Computed values

formula  system  functional  remark  result
unmodified nickel (111)  ordered monolayer of the thiol C12H23F3S (R-SH → RS* + ½ H2, R = 12,12,12-trifluorododecyl)  BEEF-vdW on rev-vdW-DF2 geometries  not checked against measurements; a small difference, which magnifies errors  ΔE per added molecule (3.21 → 3.85 molecules/nm², ΔE < 0 favorable) -0.2 eV; ΔE per added molecule (3.85 → 4.81 molecules/nm², ΔE < 0 favorable) -2.9 eV
pristine AlN(10-10)  ordered monolayer of the thiol C11H22S (R-SH → RS* + H*, R = undec-10-enyl, H* on a surface anion)  rev-vdW-DF2  not checked against measurements; a small difference, which magnifies errors  ΔE per added molecule (2.59 → 3.24 molecules/nm², ΔE < 0 favorable) -3.9 eV; ΔE per added molecule (3.24 → 4.32 molecules/nm², ΔE < 0 favorable) -3.6 eV
bare Al(111)  ordered monolayer of the phosphonic acid C18H39O3P (R-PO(OH)2 → RPO3* + H2, R = octadecyl)  rev-vdW-DF2  not checked against measurements; a thicker slab binds a little more weakly; a small difference, which magnifies errors  ΔE per added molecule (3.63 → 4.15 molecules/nm², ΔE < 0 favorable) -4.9 eV
unmodified palladium (111)  ordered monolayer of the phosphonic acid C6H7O3P (R-PO(OH)2 → RPO3H* + ½ H2, R = phenyl)  optB88-vdW on rev-vdW-DF2 geometries  not checked against measurements; r2SCAN+rVV10's magnetism here may be an artefact; a small difference, which magnifies errors; at one density or more, without spin, though the layer may be magnetic  ΔE per added molecule (3.81 → 4.36 molecules/nm², ΔE < 0 favorable) -0.7 eV; ΔE per added molecule (4.36 → 5.09 molecules/nm², ΔE < 0 favorable) -1.3 eV